Simulation summary

## B3P2Sb (P-4m2)
r²SCAN results
theoretical smallest direct gap: 0.308 eV